Simulation summary

compound	space group	method	remark	energy of mixing from BaInSnH and BaAlSnH in the P3m1 structure [meV/atom]
Sn4In3AlBa4H4	P3m1	vdW-DF-C09	doubtful: it includes the strain energy of another functional's geometry	1.106